Computed values

When hexagonal Rb6ScS4 (#186) is calculated with r2SCAN+rVV10, the average net Bader charge per Rb atom is 0.72 e, the average net Bader charge per Sc atom is 1.76 e and the average net Bader charge per S atom is -1.47 e.

We ran HSE06 hybrid DFT on trigonal Cs2IrF6 (#164) and found that its max. abs. magnetic moment per Ir atom (within atomic spheres) is 0.55 μ_B.

We ran r2SCAN meta-GGA on CaAu2Zn (Pnma) and found that its gold 5d occupation number per atom is 9.8, its band center ε_5d − EF of occupied Au states is -4.82 eV, its zinc 3d occupation number per atom is 10 and its band center ε_3d − EF of occupied Zn states is -7.64 eV.

We ran r2SCAN meta-GGA on orthorhombic Ti2Rh5Ir (#55) and found that its Drude plasma frequency is 5.03 eV, its rms electron group velocity at EF is 4.20 ×10⁵ m/s, its electrical resistivity times electron MFP is 8.97 ×10⁻¹⁶ Ω m², its minimum unscreened plasma frequency is 4.84 eV, its maximum plasma frequency is 5.36 eV and its resistivity–mean free path product along the best axis is 8.09 ×10⁻¹⁶ Ω m².

We ran r2SCAN meta-GGA on orthorhombic La12Ni5Al (#71) and found that its aluminum 3p occupation number per atom is 2.2 and its band center ε_3p − EF of occupied Al states is -1.19 eV.

When tetragonal In2GaBi (#123) is calculated with r2SCAN+rVV10, the product of resistivity and electron mean free path along the least favourable axis is 12.5 ×10⁻¹⁶ Ω m².

We ran r2SCAN meta-GGA on monoclinic Ca2NiZn2 (#12) and found that its ratio of absorption cross-section to particle volume for a small sphere suspended in water at wavelengths of 400 to 700 nm is 24 μm²/μm³ and its ratio of absorption cross-section to particle volume for a small sphere suspended in water at wavelengths of 700 to 1350 nm is 5.6 μm²/μm³.

We ran r2SCAN meta-GGA on ZrNbMo (Imma) and found that its volume is 19.2 Å³/atom.